DFT results

| Compound | Space group | Theory | Distance to the next valence band [eV] |
|---|---|---|---|
| CaGa2S4 | Cccm | r²SCAN | 0.00 |
| anhydrite (CaSO4) | Cmcm, orthorhombic | r²SCAN | 0.00 |
| K2PbZrS4 | P2/m, monoclinic | r²SCAN+rVV10 | 0.94 |
| SrLaAsTe | R3m, rhombohedral | r²SCAN+rVV10 | 0.00 |
| Tl3Sr2PaO6 | C2/m | r²SCAN | 0.08 |
| C4H4N6S2 | C2/c, monoclinic | r²SCAN+rVV10 | 0.00 |
| Rb2TiW3O12 | C2, monoclinic | r²SCAN | 0.03 |
| RbIO3 | R3m, rhombohedral | r²SCAN | 0.59 |